DFT results

At the PBE+D3(BJ) level, a neutral Se vacancy in Nb2S2SeTe (P3m1) (24-atom cell, from the pure elements) shows a defect formation energy of 2.60 eV.
According to PET-OMat-S (machine-learned potential), a neutral Sr vacancy (V_Sr) in intermetallic Ba3Sr (Fm-3m) (32-atom cell, Ba-rich) has a defect formation energy of 0.84 eV.
At the PBEsol level, a neutral Nb-on-Zr antisite (Nb_Zr) (site 2 of 2) in zirconium niobium carbide Zr3NbC4 (R-3m) (32-atom cell, from the pure elements) (remark: doubtful: it includes the strain energy of another functional's geometry) shows a defect formation energy of 0.61 eV.
At the PET-OMat-S (machine-learned potential) level, a neutral Li interstitial in M'-YTaO4 (P2/c) (24-atom cell, from the pure elements) shows a defect formation energy of 0.30 eV.
At the PET-OMat-S (machine-learned potential) level, a neutral S vacancy (V_S) (site 1 of 2) in hafnium sulfide HfS2 (P63mc) (24-atom cell, Hf-rich) (remark: doubtful: it includes the strain energy of another functional's geometry) shows a defect formation energy of 1.11 eV.
According to PBE, a neutral O vacancy (V_O) (site 2 of 3) in GeSi3O8 (Immm) (36-atom cell, from the pure elements) has a defect formation energy of 6.33 eV.
According to PBEsol, a neutral Fe-on-N antisite (Fe_N) in ε-Fe3N (24-atom cell, N-rich) has a defect formation energy of 4.94 eV.
According to MACE-MPA-0+D3(BJ) (machine-learned potential), a neutral Al vacancy (V_Al) (site 2 of 3) in yttrium aluminum oxide YAl3O6 (R3) (40-atom cell, from the pure elements) has a defect formation energy of 10.66 eV.
According to PET-OMat-S (machine-learned potential), a neutral As-on-In antisite (As_In) in indium aluminum arsenide In2AlAs3 (I-4m2) (30-atom cell, from the pure elements) has a defect formation energy of 1.43 eV.
At the r²SCAN level, a neutral Pt vacancy (V_Pt) in intermetallic WPt2 (Immm) (27-atom cell, Pt-rich) shows a defect formation energy of 2.44 eV.
At the SevenNet-l3i5 (machine-learned potential) level, a neutral Zn vacancy (V_Zn) (site 2 of 2) in cadmium zinc sulfide Cd3Zn2S5 (Cm) (30-atom cell, from the pure elements) shows a defect formation energy of 3.51 eV.
According to PBE, a neutral S-on-Pt antisite (S_Pt) in HfPtSSe3 (Pm) (24-atom cell, from the pure elements) (remark: doubtful: it includes the strain energy of another functional's geometry) has a defect formation energy of 2.40 eV.
According to PET-MAD-S 1.6 (machine-learned potential), a neutral S vacancy (V_S) (site 2 of 4) in niobium molybdenum sulfide NbMo3S8 (Pmm2) (24-atom cell, from the pure elements) (remark: doubtful: it includes the strain energy of another functional's geometry) has a defect formation energy of 2.98 eV.
According to revPBE, a neutral Zr-on-Pb antisite (Zr_Pb) (4-fold site) in lead zirconium titanium oxide Pb3ZrTi2O9 (Pm) (30-atom cell, from the pure elements) (remark: doubtful: it includes the strain energy of another functional's geometry) has a defect formation energy of -2.47 eV.
According to SevenNet-0+D3(BJ) (machine-learned potential), a neutral O vacancy (V_O) (next to 1 Ti) in tetragonal PbTiO3 (30-atom cell, from the pure elements) has a defect formation energy of 4.81 eV.
At the PBE level, a neutral Ga vacancy in Cu2GaAlSe4 (I-4) (40-atom cell, from the pure elements) (remark: doubtful: it includes the strain energy of another functional's geometry) shows a defect formation energy of 2.12 eV.
At the r²SCAN level, a neutral In-on-Sc antisite (site 2 of 2) in Sc3In2N5 (C2/m) (30-atom cell, from the pure elements) (remark: doubtful: it includes the strain energy of another functional's geometry) shows a defect formation energy of 4.62 eV.
According to PBE+D4, a neutral In vacancy (V_In) in indium aluminum oxide InAl3O6 (R3) (40-atom cell, from the pure elements) (remark: doubtful: it includes the strain energy of another functional's geometry) has a defect formation energy of 7.57 eV.
At the LDA level, a neutral Mg vacancy (V_Mg) (site 2 of 9) in intermetallic Mg17Tl6Al6 (C2) (29-atom cell, from the pure elements) shows a defect formation energy of 0.36 eV.
According to WC, a neutral Bi vacancy (site 1 of 2) in CaCdBi4O12 (Pm) (36-atom cell, from the pure elements) (remark: doubtful: it includes the strain energy of another functional's geometry) has a defect formation energy of 8.74 eV.
At the PBE level, a neutral Sr-on-Al antisite (Sr_Al) in strontium aluminum silicide SrAl2Si2 (P-3m1) (45-atom cell, from the pure elements) shows a defect formation energy of 1.78 eV.
At the PBE level, a neutral Si vacancy (V_Si) in SiO2 (I4/mcm) (24-atom cell, Si-rich) (remark: doubtful: it includes the strain energy of another functional's geometry) shows a defect formation energy of 12.30 eV.
According to PBE+D3, a neutral Te vacancy (V_Te) in Ga4TeSe2S (P3m1) (32-atom cell, from the pure elements) (remark: doubtful: it includes the strain energy of another functional's geometry) has a defect formation energy of 1.48 eV.
According to PBE, a neutral Hf-on-Ge antisite (Hf_Ge) in scheelite-type HfGeO4 (24-atom cell, from the pure elements) (remark: doubtful) has a defect formation energy of -5.08 eV.
At the PET-OMAD-S (machine-learned potential) level, a neutral Ta vacancy (V_Ta) in tantalum tin germanide Ta6SnGe (Pm-3) (32-atom cell, from the pure elements) shows a defect formation energy of 2.13 eV.
At the r2SCAN+SOC level, a neutral Si-on-Ge antisite (Si_Ge) (next to 2 Ge, 3 Si and 5 W) in WGeSi (Amm2) (24-atom cell, from the pure elements) (remark: doubtful: it includes the strain energy of another functional's geometry) shows a defect formation energy of -0.63 eV.
According to PBE, a neutral C vacancy (V_C) in lanthanum carbide La2C3 (I-43d) (40-atom cell, La-rich) has a defect formation energy of 0.53 eV.
At the PET-OMat-S+D3(BJ) (machine-learned potential) level, a neutral Al-on-P antisite (Al_P) in aluminum gallium phosphide AlGa3P4 (P-43m) (32-atom cell, from the pure elements) shows a defect formation energy of 3.41 eV.
At the PBEsol level, a neutral Cs-on-K antisite (Cs_K) in cesium potassium chloride CsKCl2 (P21/m) (32-atom cell, from the pure elements) shows a defect formation energy of 0.25 eV.
According to PET-OMAD-S (machine-learned potential), a neutral N-on-As antisite (N_As) in Ga3AlN2As2 (Cmm2) (32-atom cell, from the pure elements) has a defect formation energy of -0.82 eV.
At the LAK level, a neutral Y vacancy (V_Y) (next to 6 Te) in YTeF (R-3m) (24-atom cell, from the pure elements) (remark: doubtful: it includes the strain energy of another functional's geometry) shows a defect formation energy of 5.14 eV.
At the PBEsol level, a neutral Ba vacancy (V_Ba) in ThCr2Si2-type BaRh2As2 (25-atom cell, from the pure elements) shows a defect formation energy of 2.48 eV.